When Sc₄SbAsTe₂ (P2/m) is calculated with r²SCAN, the interband ε2 (3 eV) is 9.9 and the interband ε2 (5 eV) is 8.3.
We ran r²SCAN+rVV10 on Rb₂K₃BaBr₆ (C2/m) and found that its unscreened plasma energy of free electrons is 1.76 eV, its least unscreened plasma energy over polarisations is 1.19 eV, its lowest plasmon is 1.47 eV, its interband onset is 5.87 eV, its width of clear window above plasmon is 4.40 eV and its sunlight absorbed by an opaque piece is 84 %.
When Sr₃GdCoO₆ (R-3c) is calculated with HSE06, the sizes of the largest moments within atomic spheres (Gd) is 6.86 μB.
We ran r²SCAN on Ba₈Ag₂Si (Cm) and found that its field gradient Vzz (Ag) is -7.42 ×10²¹ V/m², its field gradient's asymmetry (Ag) is 0.65, its field gradient Vzz (Si) is 0.94 ×10²¹ V/m² and its field gradient's asymmetry (Si) is 0.52.
When KPdCr₂O₈ (P-3) is calculated with r²SCAN, the energy above hull is 25 meV/atom, the cohesive energy is 4.47 eV/atom and the density is 3.67 g/cm³.
We ran r²SCAN on CuPdP₂O₇ (C2) and found that its mean electron effective mass is 5.40 m_e.
We ran r²SCAN+rVV10 on Rb₃BiSe₃ (P2₁3) and found that its mean Bader charge (Rb) is 0.79 e, its mean Bader charge (Bi) is 0.85 e and its mean Bader charge (Se) is -1.08 e.
We ran r²SCAN on Y3MgFe (C2/m) and found that its elastic constant (C11) is 85.2 GPa, its elastic constant (C12) is 23.1 GPa, its elastic constant (C13) is 26.9 GPa, its elastic constant (C22) is 57.8 GPa, its elastic constant (C23) is 29.8 GPa and its elastic constant (C33) is 78.2 GPa.